DFT-HSE06 predicts that BaC2N2Se2 in C2/c has a net magnetization of 0.00 Bohr magnetons per atom.
DFT-r2SCAN predicts that ordered LiI0.2Cl0.8 in R-3m has a net magnetization of 0.00 Bohr magnetons per atom.
DFT-r2SCAN gives BaCoLa2O5 in P4/mbm a net magnetization of 0.33 Bohr magnetons per atom.
DFT-r2SCAN gives SrWN3 in P1 a net magnetization of 0.00 Bohr magnetons per atom.
r2SCANh predicts that BiI10O30Rb4Sb in C2 has a net magnetization of 0.00 Bohr magnetons per atom.
DFT-r2SCAN gives AlCuTi in Amm2 a net magnetization of 0.43 Bohr magnetons per atom.
DFT-r2SCAN predicts that Ca3MgTe4 in R-3m has a net magnetization of 0.00 Bohr magnetons per atom.
r2SCANh gives chalcopyrite CuAlS2 in I-42d a net magnetization of 0.00 Bohr magnetons per atom.
DFT-r2SCAN gives Ca2MnNd2NiO8 in P21 (remark: 4f moments left out; the magnetic order is undecided) a net magnetization of 0.00 Bohr magnetons per atom.
r2SCAN+rVV10 gives GaNaO8Se2 in C2/m a net magnetization of 0.00 Bohr magnetons per atom.
DFT-r2SCAN predicts that Co5Nb in F-43m has a net magnetization of 1.27 Bohr magnetons per atom.
DFT-r2SCAN gives Ga4MgSr in P-6m2 a net magnetization of 0.00 Bohr magnetons per atom.
DFT-r2SCAN predicts that Ca3HgPd3 in Cmcm has a net magnetization of 0.00 Bohr magnetons per atom.
DFT-r2SCAN predicts that HfFeGe2 in Pbam has a net magnetization of 0.00 Bohr magnetons per atom.
r2SCANh gives CO48Sn7Ti16 in C2/m a net magnetization of 0.00 Bohr magnetons per atom.
DFT-HSE06 gives InMg3N in Pm-3m a net magnetization of 0.00 Bohr magnetons per atom.
DFT-r2SCAN gives Al2BiS4 in P4/nnc a net magnetization of 0.00 Bohr magnetons per atom.
DFT-r2SCAN predicts that Ag2GaInS3Se in P1 has a net magnetization of 0.00 Bohr magnetons per atom.
DFT-r2SCAN gives tetragonal pentamolybdenum trisilicide a net magnetization of 0.00 Bohr magnetons per atom.
DFT-r2SCAN predicts that EuPd4Pr in F-43m (remark: 4f moments left out) has a net magnetization of 1.19 Bohr magnetons per atom.
DFT-r2SCAN gives Bi7FeGa16S32 in I4 (remark: the magnetic order is undecided) a net magnetization of 0.09 Bohr magnetons per atom.
DFT-r2SCAN predicts that Y2NiSi in P21/m has a net magnetization of 0.00 Bohr magnetons per atom.
DFT-r2SCAN gives tricalcium aluminate (Ca3Al2O6) in I4/mmm a net magnetization of 0.00 Bohr magnetons per atom.
r2SCAN+rVV10 predicts that copper(I) dicyanamide (CuC2N3) in Cmcm has a net magnetization of 0.00 Bohr magnetons per atom.